| compound | case | theory | remark | 0 K thermochemical threshold energy [eV] |
|---|---|---|---|---|
| dissociative electron attachment to gas-phase AsO(OH)2 yielding O⁻ and As(OH)2 | - | r²SCAN-D4//ωB97X-D3(BJ) | not checked against measurements | 2.32 |
| e + MoO(OH)2 → OH + MoO(OH)+ + 2e (dissociative ionization, gas phase) | - | CCSD(T)//ωB97X-D3(BJ) | not checked against measurements; some of this molecule's thresholds have a large triples correction; a ground state's spin is unsure | 12.36 |
| e + ZrCl4(PH3) → PH3 + ZrCl4+ + 2e (dissociative ionization, gas phase) | - | r²SCAN-D4//ωB97X-D3(BJ) | not checked against measurements | 11.46 |
| gas-phase dissociative electron attachment e⁻ + AlH3(NHMe2) → AlH2(NHMe2)⁻ + H | - | PBE0-D3(BJ)//ωB97X-D3(BJ) | not checked against measurements | 3.29 |
| gas-phase dissociative electron attachment e⁻ + IrCp(CO)(NCMe) → IrCp(CO)⁻ + MeCN | NCMe: acetonitrile | ωB97M-V//ωB97X-D3(BJ) | not checked against measurements | 0.04 |
| gas-phase ion-pair formation e⁻ + TeCl(NEtMe) → TeCl⁻ + NEtMe⁺ (rearranged) + e⁻ | - | r²SCAN-D4//ωB97X-D3(BJ) | not checked against measurements | 4.90 |
| electron-impact fragmentation of SiH(OH)2 gas into the positive ion SiH(OH)⁺ and the negative ion OH⁻ | - | CCSD(T)//ωB97X-D3(BJ) | not checked against measurements | 10.91 |
| the gas-phase dissociative electron attachment e⁻ + SiFClBr → SiClBr + F⁻ | - | B2GP-PLYP-D3(BJ)//ωB97X-D3(BJ) | not checked against measurements | 1.29 |
| electron-impact fragmentation of IrH(PF3) gas into the positive ion IrH⁺ and the negative ion PF3⁻ | - | CCSD(T)//ωB97X-D3(BJ) | not checked against measurements; includes a large, rough spin-orbit shift | 11.62 |
| the gas-phase dissociative ionization e⁻ + IrCl(CO)2 → IrCl(CO) + CO⁺ + 2 e⁻ | - | CCSD(T)//ωB97X-D3(BJ) | not checked against measurements; includes a large, rough spin-orbit shift | 16.56 |
| gas-phase dissociative electron attachment e⁻ + Si(iBu)F2 → SiF2⁻ + iBu | - | B2GP-PLYP-D3(BJ)//ωB97X-D3(BJ) | not checked against measurements | 1.40 |
| dipolar dissociation (DD) channel e⁻ + SiFClBrI → F⁻ + [SiClBrI]⁺ + e⁻ (gas phase) | - | PBE0-D3(BJ)//ωB97X-D3(BJ) | not checked against measurements | 10.49 |
| dissociative electron attachment to gas-phase WO(OH) yielding O⁻ and W(OH) | - | B2GP-PLYP-D3(BJ)//ωB97X-D3(BJ) | not checked against measurements; a ground state's spin is unsure | 6.44 |
| dipolar dissociation (DD) channel e⁻ + ReOF → O⁻ + [ReF]⁺ + e⁻ (gas phase) | - | ωB97M-V//ωB97X-D3(BJ) | not checked against measurements | 13.41 |
| gas-phase ion-pair formation e⁻ + BMe2(NEtMe) → BMe2⁻ + NEtMe⁺ (rearranged) + e⁻ | - | CCSD(T)//ωB97X-D3(BJ) | not checked against measurements | 10.37 |
| the gas-phase dissociative electron attachment e⁻ + Mo(NtBu)2H2 → Mo(NtBu)2H⁻ + H | - | r²SCAN-D4//ωB97X-D3(BJ) | not checked against measurements; a ground state's spin is unsure | 1.82 |
| dissociative electron attachment to gas-phase ZrCl3I yielding I⁻ and ZrCl3 | - | B2GP-PLYP-D3(BJ)//ωB97X-D3(BJ) | not checked against measurements | 0.64 |
| gas-phase dissociative ionization e⁻ + Pd(allyl)(NH2) → Pd(allyl)⁺ + NH2 + 2 e⁻ | - | ωB97M-V//ωB97X-D3(BJ) | not checked against measurements | 9.06 |
| gas-phase ion-pair formation e⁻ + SiH2(OiPr) → SiH2⁻ + OiPr⁺ (rearranged) + e⁻ | - | CCSD(T)//ωB97X-D3(BJ) | not checked against measurements | 8.40 |
| gas-phase dissociative electron attachment e⁻ + MeOCH2CH2OMe → CH3OCH2CH2OCH2 + H⁻ | parent molecule: 1,2-dimethoxyethane | PBE0-D3(BJ)//ωB97X-D3(BJ) | not checked against measurements | 3.34 |
| the gas-phase dissociative electron attachment e⁻ + GeMe3(Me-amd) → GeMe2(Me-amd)⁻ + CH3 | Me-amd: N,N'-dimethylacetamidinato | PBE0-D3(BJ)//ωB97X-D3(BJ) | not checked against measurements | 1.69 |
| gas-phase reaction e + WOCl4 → WOCl3 + Cl⁺ + 2e | - | PBE0-D3(BJ)//ωB97X-D3(BJ) | not checked against measurements | 15.91 |
| gas-phase dissociative ionization e⁻ + ZrCpMe3 → ZrMe3⁺ + Cp + 2 e⁻ | - | ωB97M-V//ωB97X-D3(BJ) | not checked against measurements | 10.78 |
| gas-phase ion-pair formation e⁻ + Rh(dmae)2 → Rh(dmae)⁻ + dmae⁺ (rearranged) + e⁻ | dmae: 2-dimethylaminoethoxo | B2GP-PLYP-D3(BJ)//ωB97X-D3(BJ) | not checked against measurements; a ground state's spin is unsure | 9.39 |